compound & symmetry & system & functional & result & lab value \\
\hline
Te$_2$O$_3$F$_2$ & P$\bar{1}$, triclinic & (001)-plane biaxial strain: -1% & RS-DDH & calculated minimum direct band gap 5.523 eV & - \\
SnAl$_2$Te & I$\bar{4}$2d, tetragonal & - & evGW0@r2SCAN & calculated minimum direct band gap 1.799 eV & - \\
MgLa2ZrO6 & R-3 & - & SCAN & calculated minimum direct band gap 4.925 eV & - \\
MgLiKTe$_2$ & I$\bar{4}$m2, tetragonal & - & RS-DDH & calculated minimum direct band gap 3.525 eV & - \\
LuLi2GaS4 & I-4 & - & HSE & calculated minimum direct band gap 4.365 eV & - \\
AlGa$_2$ScN$_4$ & P3m1, trigonal & (0001)-plane biaxial strain: -3% & DD-RSH-CAM & calculated minimum direct band gap 4.258 eV & - \\
MgCaS$_2$ & Cmcm, orthorhombic & - & r²SCAN & calculated minimum direct band gap 3.552 eV & - \\
Ag3CuCl4 & I-42m & +1.2% biaxial strain in the (100) plane & HSE & calculated minimum direct band gap 2.161 eV; total energy per atom referenced to zero strain 0.333 meV/atom; average in-plane stress (σ$_{xx}$ + σ$_{yy}$)/2 (tensile > 0) 0.168 GPa & - \\
bixbyite In2O3 & Ia-3 & +2.4% biaxial strain in the (001) plane, other dimensions held & GW (G0W0@r2SCAN) & calculated minimum direct band gap 1.571 eV & unstrained In2O3 (bixbyite, Ia-3): band gap 2.9 eV (direct) \\
wurtzite MgSe & P63mc & - & SOGGA11-X & calculated minimum direct band gap 5.530 eV & MgSe (zinc blende, F-43m): band gap 4.05 eV (300 K) \\
SiSe2 & C222 & - & PBEsol+D3(BJ) & calculated minimum direct band gap 0.734 eV & - \\
InAlCl6 & C2 & +1% biaxial strain in the (001) plane, other dimensions held & BEEF-vdW & calculated minimum direct band gap 3.614 eV & - \\